Calculated properties

Compound, Space group, System, Method, Remark, Result
gaseous tBuI, -, name: tert-butyl iodide, r2SCAN-D4//ωB97X-D3(BJ), -, ionization energy (adiabatic) 8.67 eV
NbI5 + HCl → NbClI4 + HI (gas-phase protonolysis), -, -, transition-state theory with Eckart tunneling on ωB97M-V//ωB97X-D3(BJ), this method missed its lab check on rates, log10 of the high-pressure-limit rate constant (cm³ molecule⁻¹ s⁻¹) at 100 °C -17.2; log10 of the high-pressure-limit rate constant (cm³ molecule⁻¹ s⁻¹) at 200 °C -16.4; log10 of the high-pressure-limit rate constant (cm³ molecule⁻¹ s⁻¹) at 300 °C -15.8; log10 of the high-pressure-limit rate constant (cm³ molecule⁻¹ s⁻¹) at 400 °C -15.4
solid Zr(C8H13O3)2(OiPr)2 (C8H13O3 has SMILES CC([O-])=CC(=O)OC(C)(C)C), -, "molecular crystal, SG C2/c, 2 f.u./primitive cell, disordered structure treated as ordered", rev-vdW-DF2, this method missed its lab check on differences between like compounds; this functional's sublimation energies depend on the pseudopotentials, "static energy of sublimation ΔE_sub, phonons and molecular vibrations excluded 140.8 kJ/mol; enthalpy of sublimation at 298 K, estimated as the static sublimation energy minus 2RT 135.8 kJ/mol; ΔE (crystal → unrelaxed gas-phase molecules) 150.3 kJ/mol; intramolecular energy change on going from the crystal conformation to the relaxed gas-phase conformation -9.5 kJ/mol"
Hf(N(CH3)2)2(NH3) adsorbed on Hf/N-terminated HfN(100), -, -, rev-vdW-DF2, the program warned about an electronic state, q_ads (Bader) -0.30 e; change in work function due to adsorption of one adsorbate per 1.03 nm² -0.92 eV; upper end of the adsorbate's harmonic vibrational spectrum 3429 1/cm
clean (110) surface of molybdenum, -, "reaction [C6H5N]H* + ZnEt2 → [C6H5N]ZnEt* + C2H6 (ZnEt2 = diethylzinc) at a full inhibitor layer of aniline (bound by aniline → C6H6N* + ½ H2; 2.6 per nm²), A = 1.54 nm² per cell", optB88-vdW//r2SCAN+rVV10, not checked against measurements; its electronic state is in doubt, "ΔE‡ (from the adsorbed state) 1.60 eV; ΔE, separated reactants → adsorbed products -1.22 eV"
TiN(111) + 1 ML O (next-layer N sites) + 1/3 ML H (on O), -, "reaction O-H* + AlMe2(OiPr) → O-AlMe(OiPr)* + CH4 (AlMe2(OiPr) = isopropoxodimethylaluminium), 0.93 nm² surface unit cell, gas-phase pressure of 10 Pa", transition-state theory on optB88-vdW//r2SCAN+rVV10, r2SCAN+rVV10 missed its lab check on sticking probabilities, log10 of the reaction probability per impingement at T = 250 °C 0.0
gas-phase reaction SbMe2Ph → SbMe2 + Ph, -, -, PBE0-D3(BJ), not checked against measurements, "BDE at 298 K 282.8 kJ/mol; ΔrS(298 K, 1 bar) 178 J/(mol K)"
amorphous InGaZnO_x (In/Ga/Zn molar ratio 10/1/1), -, "O atom (bonded to 4 In; 2.89 Å from the defect) at an O vacancy holding one H (charge -1; as H on metal; the missing O was bonded to 4 In; nearest metals In at 2.2 Å, In at 2.2 Å, In at 2.2 Å, In at 2.3 Å and In at 3.6 Å)", r2SCAN, "such values missed their lab check; a learned potential made the glass; it may ionize in a larger cell; metals trap two of the electrons, and in HSE06 such forms are almost never as stable as charge +1", ¹⁷O quadrupole coupling constant (C_Q) -1.75 MHz; η (EFG) 0.50
amorphous In-Ga-Zn oxide (In:Ga:Zn = 4:2:3), -, "O atom (bonded to 1 In, 1 Ga and 2 Zn; 2.86 Å from the defect) at interstitial H (charge -1; as H on metal; nearest metals In at 2.0 Å, In at 2.0 Å, In at 2.3 Å, Zn at 3.0 Å and Zn at 3.0 Å)", LAK on r2SCAN geometries, such values missed their lab check; a learned potential made the glass; usually not the lowest form at this charge; includes a lasting rearrangement of the glass, ¹⁷O quadrupole coupling constant (C_Q) 2.64 MHz
amorphous InGaZnO_x (In/Ga/Zn molar ratio 3/1/2), -, "Zn atom (bonded to 4 O; 3.41 Å from the defect) at an O vacancy (charge +2; the missing O was bonded to 2 In and 1 Ga; nearest metals In at 2.2 Å, In at 2.5 Å, Ga at 3.0 Å, Ga at 3.1 Å and In at 3.3 Å)", HSE06 on r2SCAN geometries, such values missed their lab check; a learned potential made the glass; includes a lasting rearrangement of the glass, ⁶⁷Zn quadrupolar coupling constant C_Q 17.8 MHz
wurtzite zinc oxide, P63mc, "N_i defect, net magnetization 1 μB (q = +2), 2 μB (q = +1), metastable geometry for q = +2", HISS, one charge is never the lowest (negative U); this method missed its lab check, (2+/+) thermodynamic transition level above the valence band edge 0.36 eV; (2+/+) thermodynamic transition level below the conduction band edge 3.10 eV
iPrOH adsorbed on amorphous SiO2 with 4.1 Si-CH3 per nm², -, 0.69 intact molecules per nm², r2SCAN+rVV10, "one small patch, and a learned potential made the glass", shortest nonbonded O···H distance between adsorbate O and surface H 2.47 Å
amorphous InGaZnO_x (In/Ga/Zn molar ratio 1/2/1), -, "Ga atom (neighbours O at 1.84, 1.86, 1.90, 1.97 and 2.24 Å; nearest metal Zn at 2.95 Å; 4.84 Å from the defect) at an O vacancy (charge +1; the missing O was bonded to 2 Ga and 1 Zn; nearest metals Ga at 1.7 Å, Zn at 2.0 Å, Ga at 2.6 Å, Zn at 3.4 Å and Ga at 3.5 Å)", HSE06 on r2SCAN geometries, a learned potential made the glass; this form is never the stable one in HSE06, site-projected s spin magnetisation (PAW sphere) 0.005 electrons; p component of the local spin magnetization in the PAW sphere 0.004 electrons; d-projected spin population within the atomic PAW sphere 0.001 electrons
perovskite (BaTiO3)_8 cell with N occupying 1 and F occupying 1 of the O positions, -, "lowest-energy configuration found, zero stress, space group Cm, pseudocubic axes with a ≤ b ≤ c", PBEsol, "not checked against measurements; the cell is polar, so this may be a frozen ferroelectric's response; includes local shifts around the defects", ionic contribution to the polarization based on formal charges 19.0 μC/cm2
anatase TiO2 with 1 Ca for Ti and 2 interstitial H in 16 formula units, -, "lowest arrangement found, stress-free, space group C2, the ideal anatase cell's axes a ≤ b, single domain at 0 K and fixed strain", r2SCAN+rVV10 with PBEsol's Born charges and ε∞, this method missed its lab check, "b-axis large-signal dielectric constant κ for a ±1 MV/cm field swing 49.9; induced polarization ΔP_b at 1 MV/cm (E ∥ b, polarity with the weaker response) 4.33 μC/cm2; energy storage density at 1 MV/cm along b, in the stiffer direction 2.15 J/cm³; ΔP_b from 0 to 1 MV/cm (E ∥ b, softer sense) 4.34 μC/cm2; stored energy density at 1 MV/cm along the b axis for the softer field polarity 2.16 J/cm³"
amorphous Ga-Zn-O with Ga:Zn = 5:1, -, "Ga atom (neighbours O at 1.82, 1.83 and 1.84 Å; nearest metal Ga at 2.80 Å; 1.68 Å from the defect) at an O vacancy holding one H (charge 0; as H on metal; the missing O was bonded to 2 Ga and 1 Zn; nearest metals Ga at 1.7 Å, Ga at 1.8 Å, Zn at 2.4 Å, Ga at 2.9 Å and Ga at 3.1 Å)", HSE06 on r2SCAN geometries, a learned potential made the glass; this form is never the stable one in HSE06, site-projected s spin magnetisation (PAW sphere) 0.030 electrons; p component of the local spin magnetization in the PAW sphere 0.073 electrons; d-projected spin population within the atomic PAW sphere 0.022 electrons
diamond cubic Si, Fd-3m, "Pt on Si's site next to interstitial H, net spin 1 μB at charge 0 and 0 μB at charge -1", HISS, "the spin is unsure; the carrier changes its orbital on the way; from an extrapolated curve; such barriers missed their lab check, and real ones can be far lower", "hole capture barrier E_b (classical, CCD, initial charge state q = -1) 1.10 eV"
"substrate-free HfO2 film with a thickness of 5 cation layers, cut parallel to the (110) plane of the polar Pca21 crystal", -, "polar axis along c, clean surfaces", r2SCAN+rVV10, not checked against measurements, "avg. O bond length (O CN = 2, higher-E_vac side) 2.00 Å; mean atoms-in-molecules (AIM) charge per O atom bonded to 2 cations at the face whose vacuum level lies higher -1.27 e; avg. O bond length (O CN = 3, higher-E_vac side) 2.16 Å; mean atoms-in-molecules (AIM) charge per O atom bonded to 3 cations at the face whose vacuum level lies higher -1.32 e"
polar o-HfO2 with 3.12% of the cations replaced by Sr and 1.56% of the O sites left vacant as compensation, -, "film orientation (111), biaxial strain 0%, alloy model: one Hf31SrO63 SQS, domain state: single, tensor axes: 1 = long axis, 3 = P direction from the fluorite reference", PBEsol, not checked against measurements, elastic tensor component C11 372 GPa; elastic tensor component C22 374 GPa; elastic tensor component C33 371 GPa; elastic tensor component C23 124 GPa; elastic tensor component C13 115 GPa; elastic tensor component C12 145 GPa
Al7BN8, Cm, "Ta on B's site, an ordered alloy", HSE06, -, max. stable charge state q 2 e
oxygen vacancy in Ru(0001)/a-Al2O3/Ru(0001) stack, -, "2.2 Å from the outermost atomic plane of the electrode at interface 2, coordinated by 2 Al and 1 Ru, 10.5×10¹³ cm⁻²", HSE06, one site in one model; run without spin, "Bader charge transfer from defect to electrode, in electrons gained by the electrode 1.31"
gaseous Ru(OH)3⁺, -, "triplet, cation of: trihydroxoruthenium", PBE0-D3(BJ)//ωB97X-D3(BJ), "the singlet is spin-contaminated, so the true gap is probably about twice this", relative electronic energy of the singlet (triplet = 0) 0.29 eV
near-interface H_i at the GaN(0001)/pseudomorphic Al0.25Ga0.75N interface, -, "5.0 Å into the Al0.25Ga0.75N from interface 1, the Ga face, (0001), of GaN against Al0.25Ga0.75N, bonded to 1 Ga + 1 N at charge +1, bonded to 1 Al + 2 Ga at charge -1", HSE06, one site in one model, "total spin magnetization in charge state -1 0.00 μB; H–Al bond length, the shortest bond of the H atom, in charge state -1 1.766 Å; intrinsic atomic orbital charge, H atom, q = -1 -0.27 e"
alumina, R-3c, "corundum lattice, sheared along [01-1-1] on the (01-12) plane, remaining stresses kept at zero", r2SCAN, -, shear stress based on instantaneous area at a shear strain γ of 21% 35.3 GPa; shear stress based on instantaneous area at a shear strain γ of 24.5% 38.9 GPa; shear stress based on instantaneous area at a shear strain γ of 28% 37.5 GPa
CsCl-type GaIr, Pm-3m, r²SCAN geometry, HSE06 + Boltzmann transport with a constant relaxation time, the same calculation in r2SCAN missed its lab check on Hall coefficients for a constant mean free path; the mean Hall coefficient's sign depends on the scattering that is assumed, "ordinary R_H at 295 K (low-field limit, negative if electron-like) 3.54 ×10⁻¹⁰ m³/C"
gaseous ScH, -, name: scandium monohydride, PBE0-D3(BJ)//ωB97X-D3(BJ), not checked against measurements, vertical detachment energy of the anion 0.75 eV
am-InGaZnO4, -, "In atom (with a share of the trapped electrons; neighbours O at 2.11, 2.18, 2.18 and 2.46 Å; nearest metal In at 2.84 Å; 4.25 Å from the defect) at interstitial H (charge -1; as a hydroxyl; nearest metals Zn at 2.4 Å, Zn at 2.5 Å, In at 2.6 Å, Zn at 3.0 Å and Ga at 3.4 Å)", r2SCAN, "such values missed their lab check, which had only other elements; a learned potential made the glass; metals trap two of the electrons, and in HSE06 such forms are almost never as stable as charge +1", C_Q(¹¹⁵In) -219 MHz; η (EFG) 0.48
isolated neutral Ru–Os diatomic system, -, "lowest-energy electronic solution found, vs. two non-interacting atoms", scalar-relativistic CCSD(T), "not checked against measurements; lacks spin-orbit coupling, which matters here", pair interaction energy at an interatomic distance of 1.8 Å -0.979 eV; pair interaction energy at an interatomic distance of 2 Å -2.512 eV
the Ca adatom on Ca-terminated CrB-type CaSi(010), -, "ideal cut, lowest-energy termination", RPBE, not checked against measurements; uses lower magnetic states in which it wasn't relaxed, effective formation energy with chemical potentials set by the stoichiometric bulk crystal at 300 °C 1.44 eV
amorphous In-Ga-Zn oxide (In:Ga:Zn = 1:1:2), -, "Zn atom (bonded to 4 O; 3.95 Å from the defect) at an O vacancy (charge 0; the missing O was bonded to 1 In and 2 Ga; nearest metals Ga at 1.5 Å, Ga at 1.6 Å, In at 2.3 Å, Zn at 3.1 Å and Ga at 3.4 Å)", LAK on r2SCAN geometries, such values missed their lab check; a learned potential made the glass, ⁶⁷Zn quadrupolar coupling constant C_Q -26.1 MHz
amorphous InGaZnO_x (In/Ga/Zn molar ratio 2/2/1), -, "O atom (bonded to 2 In and 2 Zn at 1.98 to 2.27 Å), pristine, quenched model 4", r2SCAN, such values missed their lab check; a learned potential made the glass, ¹⁷O quadrupole coupling constant (C_Q) 3.44 MHz; η (EFG) 0.62
intermediate in the aqueous oxidation of the Si-Si bond of Si(OH)-Si across the dimer of a nine-atom cage cut from Si(100) and capped with H (a cluster model of silicon) by peracetic acid, -, "3 further explicit waters, etchant at 1 mol/L, multistep oxidation; at this point: adduct", ωB97M-V/SMD//B3LYP-D4, -, Wiberg index of the scissile Si–Si bond to the leaving group 0.90; IAO partial charge of the central Si 0.76 e; partial charge on the leaving silicon from intrinsic atomic orbital analysis -0.03 e